Calculated properties

elementary step Mo(NH$_2$)F* → Mo(HF)(NH)* on β-Mo$_2$N(001) with Mo/N termination / rev-vdW-DF2 / N-H distance in the transition state (breaking bond) 2.68 Å / F-H distance in the transition state (forming bond) 0.95 Å / magnitude of the transition state's imaginary frequency (rigid slab) 187 cm-1 / net Bader charge on the adsorbate in the transition state -0.24 e / zero-point correction to the forward barrier -0.12 eV
the reaction NH3* → NH2* + H* on Ru(10-15) precovered with 5.9 C2H5 per nm², 1.35 nm² cell / rev-vdW-DF2 (remark: the layer has a lower arrangement that the search missed; the layer rearranges into a higher form than its reference, and a lower one may exist; the search may have missed a lower arrangement of the layer) / N-H distance in the transition state (breaking bond) 1.39 Å / magnitude of the transition state's imaginary frequency (rigid slab) 1194 cm-1 / net Bader charge on the adsorbate in the transition state -0.18 e / zero-point correction to the forward barrier -0.21 eV